{"formula": "orthorhombic Ga₂Al₂InAu₃Ca₂", "sg": "I2₁2₁2₁", "xc": "PET-OMat-S (machine-learned potential)", "bulk modulus B0 [GPa]": 69}
{"formula": "BaCuBiSe3", "sg": "P21/m", "xc": "r2SCAN+SOC", "remark": "doubtful", "harmonic mean of the directional hole effective masses [m_e]": 1.363}
{"formula": "Na3H2I", "case": "(100) film, about 9 Å thick (on the ordered crystal's own axes)", "xc": "HSE06", "calculated bandgap energy [eV]": 4.43}
{"formula": "hexagonal Zn₆Ag₅CuSr₆", "sg": "P6̄2m", "xc": "HSE12s", "density of states within about 0.4 eV of the Fermi energy [states/eV per atom]": 0.560}